Computed values

[PBEsol] InSb2Ga6Al3P12 (C2) (remark: doubtful: the cell and its end members may not have kept one structure): energy of mixing from InGa2AlP4 and SbGa2AlP4 in the Amm2 structure = 18.70 meV/atom